First-principles data

(2,4-dimethylpentadienyl)(ethylcyclopentadienyl)ruthenium adsorbed on TiN(111), with a full layer of NH in the places of the next N, intact molecule, surface coverage 1.08 nm^-2 by r2SCAN+rVV10 (remark: an idealized termination) → d_min(H_ads···H_surf), nonbonded 1.96 Å, largest-magnitude change in Ru-C bond length on adsorption (signed) -0.042 Å
SiMe3(NMe2) adsorbed on GaN(0001), with NH2 on three in four of the top Ga atoms and NH3 on the rest, intact molecule, surface coverage 0.95 nm^-2 by r2SCAN+rVV10 (remark: the slab has an unscreened polarization field) → d_min(H_ads···H_surf), nonbonded 2.15 Å, largest-magnitude change in Si-N bond length on adsorption (signed) 0.023 Å, largest-magnitude change in C-N bond length on adsorption (signed) 0.012 Å
SiH4 adsorbed on amorphous Si3N4 with 4.3 F and 4.3 NH per nm², coverage 0.86 per nm², intact by r2SCAN+rVV10 (remark: one small patch, and a learned potential made the glass; the surface is metastable, as it has a lower form) → d_min(H_ads···H_surf), nonbonded 2.28 Å, largest-magnitude change in Si-H bond length on adsorption (signed) 0.005 Å
Zr(NMe2)4 adsorbed on Si(111), with one H on each top Si atom, intact molecule, surface coverage 0.87 nm^-2 by r2SCAN+rVV10 → d_min(H_ads···H_surf), nonbonded 2.29 Å
Ru(EtCp)2 adsorbed on 4H-SiC(0001), with one H on each top Si atom, coverage 1.02 per nm², intact by r2SCAN+rVV10 → d_min(H_ads···H_surf), nonbonded 2.22 Å
BMe3 adsorbed on amorphous SiO2 with 4.1 OH per nm², intact molecule, surface coverage 0.69 nm^-2 by r2SCAN+rVV10 (remark: one small patch, and a learned potential made the glass; the surface is metastable, as it has a lower form) → d_min(H_ads···H_surf), nonbonded 1.85 Å
SiHMe3 adsorbed on amorphous Al2O3 with 7.2 OH per nm², intact molecule, surface coverage 0.90 nm^-2 by r2SCAN+rVV10 (remark: one small patch, and a learned potential made the glass; the surface is metastable, as it has a lower form) → d_min(H_ads···H_surf), nonbonded 1.95 Å, largest-magnitude change in Si-C bond length on adsorption (signed) 0.014 Å
atomic H adsorbed on diamond(111), with one H on each top C atom, coverage 1.14 per nm² by r2SCAN+rVV10 → d_min(H_ads···H_surf), nonbonded 1.51 Å
C₂H₆ on AlN(0001) with the top Al atoms 75% NH₂- and 25% NH₃-covered, intact molecule, surface coverage 1.00 nm^-2 by r2SCAN+rVV10 (remark: the slab has an unscreened polarization field) → d_min(H_ads···H_surf), nonbonded 2.31 Å, largest-magnitude change in C-H bond length on adsorption (signed) 0.001 Å, largest C-C bond length change, adsorbed minus free molecule 0.000 Å